DFT results

Q: What does r²SCAN give for Pd₄CaP₂ (No. 65)?
A: The width of hyperbolic range is 0.00 eV and the mean interband ε2 from 800 to 2500 nm is 45.

Q: What does r²SCAN give for AuIr₂Y₃ (No. 123)?
A: The width of hyperbolic range is 0.00 eV and the mean interband ε2 from 800 to 2500 nm is 32.

Task: estimate the r²SCAN result for Zn₃RhNi (No. 63).
Answer: width of hyperbolic range 0.00 eV and mean interband ε2 from 800 to 2500 nm 37

Task: estimate the r2SCAN+rVV10 result for SbSe2 (R-3m).
Answer: width of hyperbolic range 0.20 eV and mean interband ε2 from 800 to 2500 nm 2.2

Q: What does r²SCAN give for SnPd₄La₂Ge₃ (No. 115)?
A: The width of hyperbolic range is 0.00 eV and the mean interband ε2 from 800 to 2500 nm is 29.

Task: estimate the r²SCAN result for SrMg9Ag3 (C2/m).
Answer: width of hyperbolic range 0.00 eV and mean interband ε2 from 800 to 2500 nm 46

Q: What does r²SCAN give for Pd₂SbTe₃ (No. 164)?
A: The width of hyperbolic range is 0.00 eV and the mean interband ε2 from 800 to 2500 nm is 55.

Task: estimate the r²SCAN result for Zn₈Cu₄La (No. 139).
Answer: width of hyperbolic range 0.00 eV and mean interband ε2 from 800 to 2500 nm 54

Q: What does r²SCAN give for Zn₂AgCu₃ (No. 12)?
A: The width of hyperbolic range is 0.00 eV and the mean interband ε2 from 800 to 2500 nm is 25.

Task: estimate the r²SCAN result for Al₄Pt₃RhY₂ (No. 115).
Answer: width of hyperbolic range 0.00 eV and mean interband ε2 from 800 to 2500 nm 36

Task: estimate the r²SCAN result for La5N4F (Immm).
Answer: width of hyperbolic range 0.00 eV and mean interband ε2 from 800 to 2500 nm 5.3

Q: What does r²SCAN give for PtRuY₂ (No. 123)?
A: The width of hyperbolic range is 0.00 eV and the mean interband ε2 from 800 to 2500 nm is 35.

Q: What does r²SCAN give for Ga₂IrNi (No. 123)?
A: The width of hyperbolic range is 0.00 eV and the mean interband ε2 from 800 to 2500 nm is 26.

Task: estimate the r²SCAN result for Ga₂NiMg₈ (No. 12).
Answer: width of hyperbolic range 0.00 eV and mean interband ε2 from 800 to 2500 nm 44

Q: What does r²SCAN give for nickel bismuthide (NiBi) (No. 63)?
A: The width of hyperbolic range is 0.00 eV and the mean interband ε2 from 800 to 2500 nm is 52.

Q: What does r²SCAN give for La5Ni2Cu5 (C2/m)?
A: The width of hyperbolic range is 0.00 eV and the mean interband ε2 from 800 to 2500 nm is 46.